Computed values

formula, system, theory, remark, result
bulk InP (F-43m) in which 3.7% of the phosphorus sites are occupied by tellurium (impurity density 7.3×10²⁰ cm⁻³), "periodic dopant array, charge state q = 0, cell fixed to the undoped r2SCAN+rVV10 lattice, no SOC", HSE06 on r2SCAN geometries, this method missed its lab check, optical band gap widening of the undoped host with the same number of electrons in the rigid-band model 1.114 eV; rigid-band electron optical effective mass of the undoped host at equal carrier density 0.273 m_0; rigid-band unscreened plasma energy of the pristine host at equal electron density 1.92 eV
the aqueous cleavage of the Si-N bond of Si(NH2)3-NHSiF3 (a cluster model of silicon nitride) by acid hydrolysis with H3O⁺, "3 further explicit waters, etchant at 1 mol/L, associative path", PBE0-D3(BJ)/SMD//B3LYP-D4, this method missed its lab check, "free energy of TS4 (3 hydrogen transfers) relative to the isolated reactants at 25 °C -28.3 kJ mol⁻¹; G(INT4, adduct) − G(separated reactants) at 25 °C -103.0 kJ mol⁻¹; Gibbs energy of the fifth transition state relative to the separated reactants (Si-N breaks and H transfer, 25 °C) 2.3 kJ/mol; G_rel of the product complex (25 °C, reference: infinitely separated reactants) -100.4 kJ mol⁻¹"